amorphous InGaZnO4, In atom (bonded to 5 O; 3.07 Å from the defect) at interstitial H (charge -1; as H on metal; nearest metals In at 1.8 Å, In at 2.0 Å, Ga at 3.0 Å, Ga at 3.0 Å and In at 3.1 Å) by DFT-r2SCAN (remark: not checked against measurements; a learned potential made the glass; usually not the lowest form at this charge; includes a lasting rearrangement of the glass; without the cell's charged background, about 0.2 eV higher per unit of positive charge; with the core hole its sign may differ) → In 1s XPS binding energy shift (initial-state approximation) referenced to the mean of all In sites in the defect-free film -0.01 eV, initial-state In 1s core-level shift (CLS) from the same atom's binding energy in the pristine structure -0.08 eV